Calculated properties

According to PBE0-D3(BJ) on r²SCAN+rVV10 geometries, the reaction Si-O + H2 → Si-H + H-O of one molecule with one Si-O bond in SiO2 in a low-density amorphous state (single typical site: bond length 1.62 Å, Si under attack with 4 O neighbors, departing O with 2 Si neighbors and a bond angle of 129°) (remark: not checked against measurements; the glass is a bond-switching model) has an energy of the molecule beside the bond before it reacts (relative to the free gas and the empty glass) of -0.12 eV.

At the r²SCAN+rVV10 level, a free-standing (001) film of 6 cation layers cut from polar orthorhombic (Pca21) HfO2 (polar axis c, 1×2 cell, with 2 × (OH⁻ added on the positive face and H⁺ added on the negative face), doped with 2 N for O and 1 O vacancy per 52 Å² cell, dopants in the outermost cation layer at the polarization's positive face) (remark: not checked against measurements; includes a lasting rearrangement of the host) shows a mean change on doping in the bond vectors of cation layer 1 (counted from the polarization's positive face) of 0.50 Å, a mean change on doping in the bond vectors of cation layer 2 (counted from the polarization's positive face) of 0.17 Å, a mean change on doping in the bond vectors of cation layer 3 (counted from the polarization's positive face) of 0.04 Å, a mean change on doping in the bond vectors of cation layer 4 (counted from the polarization's positive face) of 0.01 Å, a mean change on doping in the bond vectors of cation layer 5 (counted from the polarization's positive face) of 0.01 Å and a mean change on doping in the bond vectors of cation layer 6 (counted from the polarization's positive face) of 0.00 Å.